{"formula": "Ru", "sg": "No. 194", "case": "interstitial fluorine at the basal-plane ⟨a⟩-type edge dislocation, dislocation with 1/3⟨11-20⟩ Burgers vector on the (0001) slip plane, line parallel to ⟨1-100⟩, supercell length 9.3 Å per defect along the line", "xc": "PBEsol", "bulk value of the shortest F bond length [Å]": 1.92, "Löwdin charge of F in the bulk [e]": -0.33}
{"formula": "Nb", "sg": "Im-3m", "case": "interstitial F at the 1/2⟨111⟩ screw dislocation, Burgers vector 1/2⟨111⟩, line along ⟨111⟩, one defect per 8.5 Å of line", "xc": "PBEsol", "F nearest-neighbour distance at the dislocation core [Å]": 2.15, "Löwdin charge on F at the dislocation core [e]": -0.32, "distance from the dislocation core center to the most stable site [Å]": 2.1, "Voronoi excess volume of its most favourable core site before segregation [%]": 1.8}